Computed values

| Compound | System | Theory | Remark | Mo 3d5/2 binding energy (referenced to the Fermi level, calibrated to one measured line) [eV] | XPS chemical shift of Mo 3d5/2 from the substrate component [eV] |
|---|---|---|---|---|---|
| bare (110)-oriented molybdenum surface | surface Mo atom (bonded to 10 Mo, and to Hf of the adsorbate; 0.1 Å above the adsorbate-free surface's top heavy atom) beside intact adsorbed HfCp2Me2, coverage = 0.89/nm2 | RPBE ΔSCF on r2SCAN+rVV10 geometries | its lab check passed, but had no case like this; partly dissociated, with a bond stretched by over 18%; at best metastable, as a reacted form is lower | 227.74 | -0.15 |